DFT results

compound & space group & system & method & remark & result \\
\hline
monoclinic ordered Sn$_{0.25}$Ge$_{0.75}$S$_{0.5}$Se$_{0.5}$ & Pm, #6 & - & r2SCAN+rVV10 & - & harmonic average of the effective mass of holes over crystal directions 0.545 m_0 \\
Na2Zn2SiSe & P4mm & - & PW91 & - & harmonic average of the effective mass of holes over crystal directions 0.246 m_0 \\
rhombohedral La$_2$ScAlO$_6$ & R$\bar{3}$, #148 & - & DFT (PBEsol) & doubtful & harmonic average of the effective mass of holes over crystal directions 0.993 m_0 \\
monoclinic K$_6$Cl$_5$Br & P2/m, #10 & - & DFT (PBE) & doubtful & harmonic average of the effective mass of holes over crystal directions 2.505 m_0 \\
orthorhombic HfSnS$_4$ & Imma, #74 & - & DFT (PBE) & doubtful & harmonic average of the effective mass of holes over crystal directions 0.734 m_0 \\
monoclinic BiSbBr$_6$ & C2, #5 & - & PBE+D3(BJ) & - & harmonic average of the effective mass of holes over crystal directions 2.070 m_0; arithmetic mean of the Voigt and Reuss shear moduli 5.64 GPa; Young's modulus E in the Hill approximation 14.48 GPa; highest Gamma-point phonon wavenumber of the calculated cell 179.7 cm-1; mixing enthalpy with respect to C2/m BiBr$_3$ and C2/m SbBr$_3$ 0.188 meV per atom \\
In2TeSe & P63mc & sheet, 2 layers & r2SCAN+D3(BJ) & - & harmonic average of the effective mass of holes over crystal directions 2.426 m_0 \\
B4 MgO & - & - & r2SCAN meta-GGA & - & harmonic average of the effective mass of holes over crystal directions 1.078 m_0 \\
monoclinic ordered Sc$_{0.25}$In$_{0.25}$Al$_{0.5}$N & Pm, #6 & - & DFT (PBE) & doubtful & harmonic average of the effective mass of holes over crystal directions 4.193 m_0 \\
monoclinic Y$_2$ScGaAlN$_5$ & Cm, #8 & - & DFT (PBE) & - & harmonic average of the effective mass of holes over crystal directions 0.509 m_0 \\
orthorhombic PbI$_2$ & Cmce, #64 & nanosheet, 4-layer & rSCAN & - & harmonic average of the effective mass of holes over crystal directions 0.943 m_0 \\
monoclinic Al$_2$GaAs$_3$ & Cc, #9 & - & PBEsol+D3(BJ) & - & harmonic average of the effective mass of holes over crystal directions 0.188 m_0 \\
monoclinic Ga$_2$Al$_4$As$_2$PSb$_3$ & Pm, #6 & - & PBE+D3(BJ) & - & harmonic average of the effective mass of holes over crystal directions 0.162 m_0; mixing enthalpy with respect to Pm Ga$_2$Al$_4$As$_3$Sb$_3$ and Pm Ga$_2$Al$_4$P$_3$Sb$_3$ 1.526 meV per atom \\
monoclinic SnPtS$_2$Se$_2$ & Pm, #6 & nanosheet, 2-layer & DFT (PBE) & - & harmonic average of the effective mass of holes over crystal directions 0.485 m_0 \\
orthorhombic KNa$_2$Cl$_3$ & Immm, #71 & - & DFT (PBEsol) & - & harmonic average of the effective mass of holes over crystal directions 1.436 m_0; arithmetic mean of the Voigt and Reuss shear moduli 12.29 GPa; Young's modulus E in the Hill approximation 31.16 GPa; Poisson's ratio (Hill) 0.268; polycrystalline longitudinal sound velocity 4.268 km/s \\
rhombohedral Sn$_2$GeSe$_6$ & R$\bar{3}$, #148 & - & MS2 & - & harmonic average of the effective mass of holes over crystal directions 0.565 m_0 \\
monoclinic HfGeO$_4$ & C2/m, #12 & - & DFT (PBEsol) & doubtful & harmonic average of the effective mass of holes over crystal directions 2.333 m_0 \\
rhombohedral ordered AlAs$_{0.125}$P$_{0.375}$Sb$_{0.5}$ & R3m, #160 & - & DFT (PBEsol) & - & harmonic average of the effective mass of holes over crystal directions 0.219 m_0; mixing enthalpy with respect to R3m Al$_2$AsSb and R3m Al$_2$PSb 1.025 meV per atom \\
monoclinic YScTa$_2$O$_8$ & P2, #3 & - & DFT (PBEsol) & doubtful & harmonic average of the effective mass of holes over crystal directions 2.861 m_0 \\
orthorhombic SnSe & Pnma, #62 & nanosheet, 3-layer & rev-vdW-DF2 & doubtful & harmonic average of the effective mass of holes over crystal directions 0.216 m_0 \\
CdHg2Zn5S8 & Pm & - & DFT-LDA & - & harmonic average of the effective mass of holes over crystal directions 0.321 m_0; mixing enthalpy with respect to Pm Hg$_3$Zn$_5$S$_8$ and Pm Cd$_3$Zn$_5$S$_8$ 0.126 meV per atom \\
monoclinic MgPb$_3$I$_8$ & P2/m, #10 & nanosheet, 1 layer thick & PBE+D3(BJ) & - & harmonic average of the effective mass of holes over crystal directions 1.932 m_0 \\
Al2Ga2PAs2Sb & Cm & - & DFT (PBEsol) & - & harmonic average of the effective mass of holes over crystal directions 0.160 m_0; arithmetic mean of the Voigt and Reuss shear moduli 39.05 GPa; Young's modulus E in the Hill approximation 98.27 GPa; highest Gamma-point phonon wavenumber of the calculated cell 385.8 cm-1; mixing enthalpy with respect to Cm Ga$_4$PAs$_2$Sb and Cm Al$_4$PAs$_2$Sb 12.13 meV per atom \\
orthorhombic Sn$_3$ZnO$_4$ & Pmm2, #25 & - & LAK & - & harmonic average of the effective mass of holes over crystal directions 0.510 m_0 \\
orthorhombic GeS & Pnma & sheet, 1 layer & r2SCAN meta-GGA & - & harmonic average of the effective mass of holes over crystal directions 0.312 m_0 \\
monoclinic ordered Mg$_{0.8}$Zn$_{0.1}$Cd$_{0.1}$O & C2/m, #12 & - & DFT (PBEsol) & - & harmonic average of the effective mass of holes over crystal directions 2.071 m_0 \\
orthorhombic KScBr$_4$ & Cmmm, #65 & - & DFT (PBEsol) & - & harmonic average of the effective mass of holes over crystal directions 2.230 m_0 \\
monoclinic HfSnGe$_2$Si$_4$O$_{16}$ & C2, #5 & - & DFT (PBE) & - & harmonic average of the effective mass of holes over crystal directions 3.693 m_0; arithmetic mean of the Voigt and Reuss shear moduli 21.94 GPa; Young's modulus E in the Hill approximation 42.62 GPa; highest Gamma-point phonon wavenumber of the calculated cell 1068 cm-1; mixing enthalpy with respect to C2 SnGeSi$_2$O$_8$ and C2 HfGeSi$_2$O$_8$ 0.430 meV per atom \\
orthorhombic Li$_4$Ag$_4$S$_3$O & Imm2, #44 & - & DFT (PBEsol) & - & harmonic average of the effective mass of holes over crystal directions 1.216 m_0 \\
rhombohedral MgZnSc$_3$AlO$_8$ & R3m, #160 & - & DFT (PBEsol) & - & harmonic average of the effective mass of holes over crystal directions 1.035 m_0; mixing enthalpy with respect to F$\bar{4}$3m MgZnAl$_4$O$_8$ and F$\bar{4}$3m MgZnSc$_4$O$_8$ 36.83 meV per atom \\
orthorhombic TiGe$_2$SiO$_8$ & Pmmn, #59 & - & SCAN & - & harmonic average of the effective mass of holes over crystal directions 1.460 m_0 \\
Y3GaSc6N10 & Pm & - & AM05 & doubtful: the gap is so narrow that the bands may be inverted & harmonic average of the effective mass of holes over crystal directions 0.365 m_0 \\